Calculated properties

Crystal  Space group  Case  Functional  Remark  ν_res, lowest resonant scattering frequency of phonons, sharp or broad, from phase shifts [THz]
4H-silicon carbide  -  Cu_Si, polytype 4H, site Si(h), charge state 0, 3 unpaired e⁻  r2SCAN + T-matrix  not checked against measurements; leaves out scattering by the defect's spin or reorientation  5.3
indium gallium zinc oxide (ZnInGaO4)  #160  Pt_Ga, off-center platinum in the -1 charge state, ordered host model  r2SCAN + T-matrix  not checked against measurements; the defect's scattering is probably a little low; a charged defect's resonance can depend on the cell's size; the real, disordered material conducts heat much less well  2.2